{"compound": "molybdenum rhenium tin sulfide MoReSn2S8", "space_group": "P-6m2", "system": "Al dopant on a Sn site (AlSn), 25% Al substitution", "method": "HSE06+D3(BJ)", "DOS within ~0.4 eV of E_F [states/eV per atom]": 0.234}